Calculated properties

Formula & Symmetry & Method & Bulk modulus [GPa] \\
\hline
Pr2Zn5Sn & Cmcm & DFT-r2SCAN & 75 \\
orthorhombic CuPdSnS₄ & Imma, #74 & DFT-r2SCAN & 90 \\
tetragonal Sr₂MgAg₃Sn₄ & P4̄m2, #115 & DFT-r2SCAN & 53 \\
rhombohedral WCr₂Rh₉ & R3m, #160 & DFT-r2SCAN & 257 \\